Calculated properties

Ca2AuCuP2 (space group P-6m2) by DFT (PBEsol) -> density of states within about 0.2 eV of the Fermi level 0.227 states/eV per atom, shear modulus (Hill average) 43.16 GPa, Young's modulus (Hill average) 109.5 GPa, elastic constant C11 179.5 GPa, elastic constant C12 73.42 GPa, elastic constant C13 43.36 GPa
BaRh2Sb2 (space group I4/mmm) by DFT-LDA -> density of states within about 0.2 eV of the Fermi level 0.903 states/eV per atom
BaBe2Sb2 (space group I4/mmm) by DFT (PBEsol) -> density of states within about 0.2 eV of the Fermi level 0.105 states/eV per atom
Au2Cu (space group P4/nmm) by DFT (PBEsol) -> density of states within about 0.2 eV of the Fermi level 0.293 states/eV per atom
Hf2ZrRh (space group P4/mmm), +1.6% [110] uniaxial strain, lateral dimensions fixed by HSEsol+SOC -> density of states within about 0.2 eV of the Fermi level 0.695 states/eV per atom, mean Fermi velocity 4.080 10⁵ m/s, energy relative to the unstrained cell 3.565 meV/atom, uniaxial stress, positive in tension 3.595 GPa
ordered Sc2P0.5As0.5Bi (space group P2/m), P = 1 GPa by HSEsol+SOC -> density of states within about 0.2 eV of the Fermi level 0.191 states/eV per atom
zirconium monoarsenide (ZrAs) (space group R3m) by DFT-LDA -> density of states within about 0.2 eV of the Fermi level 0.264 states/eV per atom, mean Fermi velocity 3.306 10⁵ m/s, energy relative to the P63/mmc structure 37.05 meV/atom
ZrRh2Zn (space group Fm-3m), at the lattice parameters of TiRh2Zn by HSE06 hybrid DFT -> density of states within about 0.2 eV of the Fermi level 0.112 states/eV per atom
VRh2Ni (space group P4/mmm), on the lattice of TiRh2Ni by GAM -> density of states within about 0.2 eV of the Fermi level 1.094 states/eV per atom, mean Fermi velocity 2.295 10⁵ m/s, largest spin moment on one atom 0.000 μB
TiV2Au (space group F-43m) by MS1 -> density of states within about 0.2 eV of the Fermi level 1.179 states/eV per atom, mean Fermi velocity 2.174 10⁵ m/s
MgScRuCu (space group F-43m) by HSE12s -> density of states within about 0.2 eV of the Fermi level 0.242 states/eV per atom, mean Fermi velocity 5.796 10⁵ m/s
AgTi4 (space group I4/mmm) by HISS -> density of states within about 0.2 eV of the Fermi level 0.777 states/eV per atom
IrAgCu2 (space group P4/mmm), at 2.5 GPa by HISS -> density of states within about 0.2 eV of the Fermi level 0.547 states/eV per atom, mean Fermi velocity 5.475 10⁵ m/s
GeSi8C (space group R3m), at 16 GPa by DFT-LDA -> density of states within about 0.2 eV of the Fermi level 0.104 states/eV per atom
InGa4N3As2 (space group R3m) by TASK -> density of states within about 0.2 eV of the Fermi level 0.080 states/eV per atom
WNi2 (space group Immm) by HSE06 hybrid DFT -> density of states within about 0.2 eV of the Fermi level 0.381 states/eV per atom, mean Fermi velocity 6.528 10⁵ m/s
Zr2TiAu (space group P4/mmm) by HSE06 hybrid DFT -> density of states within about 0.2 eV of the Fermi level 0.630 states/eV per atom, mean Fermi velocity 2.996 10⁵ m/s
TiCuZnAl (space group F-43m), at the lattice parameters of TiPdZnAl by AM05 -> density of states within about 0.2 eV of the Fermi level 0.610 states/eV per atom, mean Fermi velocity 3.009 10⁵ m/s
ScNiC2 (space group Amm2) by r2SCAN meta-GGA -> density of states within about 0.2 eV of the Fermi level 0.305 states/eV per atom, mean Fermi velocity 3.352 10⁵ m/s, Drude plasma energy (mean over directions) 3.101 eV, resistivity times mean free path, ρλ (mean over directions) 20.41 10⁻¹⁶ Ω m²
MoMn2Si (space group Fm-3m) by mBEEF -> density of states within about 0.2 eV of the Fermi level 0.449 states/eV per atom, mean Fermi velocity 2.122 10⁵ m/s
RhIn2 (space group Fm-3m) by DFT-LDA (remark: doubtful) -> density of states within about 0.2 eV of the Fermi level 0.517 states/eV per atom
D022 VAl3 (space group I4/mmm), +1% biaxial strain in the (110) plane, other dimensions held by r²SCAN-L -> density of states within about 0.2 eV of the Fermi level 0.236 states/eV per atom, mean Fermi velocity 1.980 10⁵ m/s, energy relative to the unstrained cell 2.788 meV/atom, mean in-plane stress, positive in tension 3.362 GPa
Y2IrIn (space group P4/mmm) by DFT (PBEsol) -> density of states within about 0.2 eV of the Fermi level 0.607 states/eV per atom, shear modulus (Hill average) 26.95 GPa, Young's modulus (Hill average) 72.92 GPa, elastic constant C11 114.5 GPa, elastic constant C12 71.66 GPa, elastic constant C13 76.91 GPa
W3Fe (space group Fm-3m) by OFR2 (remark: not the ground state) -> density of states within about 0.2 eV of the Fermi level 0.535 states/eV per atom, mean Fermi velocity 3.020 10⁵ m/s, spin polarisation near the Fermi level 21.14 %, largest spin moment on one atom 1.964 μB
In3Al2N4As (space group R3m) by HSE06 hybrid DFT (remark: doubtful) -> density of states within about 0.2 eV of the Fermi level 0.050 states/eV per atom
TaAl2 (space group P6222), P = 10 GPa by r2SCAN meta-GGA -> density of states within about 0.2 eV of the Fermi level 0.568 states/eV per atom
Nb4CuGa (space group I422) by HSE06 hybrid DFT -> density of states within about 0.2 eV of the Fermi level 0.585 states/eV per atom
Cu2Si (space group Fm-3m) by revTPSS -> density of states within about 0.2 eV of the Fermi level 0.360 states/eV per atom, mean Fermi velocity 10.80 10⁵ m/s
chromium diarsenide (CrAs2) (space group C2/m), +4.5% [001] uniaxial strain by rev-vdW-DF2 -> density of states within about 0.2 eV of the Fermi level 0.447 states/eV per atom, energy relative to the unstrained cell 17.31 meV/atom, uniaxial stress, positive in tension 8.013 GPa
SrCa2AgN (space group P4/mmm) by r2SCAN meta-GGA -> density of states within about 0.2 eV of the Fermi level 0.549 states/eV per atom, Drude plasma energy (mean over directions) 3.441 eV, Drude plasma energy (in the basal plane) 3.395 eV, Drude plasma energy (along c) 3.530 eV, resistivity times mean free path, ρλ (mean over directions) 21.07 10⁻¹⁶ Ω m², resistivity times mean free path, ρλ (in the basal plane) 21.82 10⁻¹⁶ Ω m²
L12 MnNi3 (space group Pm-3m), +2% uniaxial strain along [110], other dimensions held by HSE12s -> density of states within about 0.2 eV of the Fermi level 0.230 states/eV per atom, spin polarisation near the Fermi level 17.79 %, largest spin moment on one atom 4.256 μB; vs measured: unstrained MnNi3 (Cu3Au type, ordered, Pm-3m): ordered moment = 3.18 μB (for Mn, 298 K, neutron diffraction)
Pt2Se3Te (space group P3m1) by LDA (VWN) -> density of states within about 0.2 eV of the Fermi level 0.312 states/eV per atom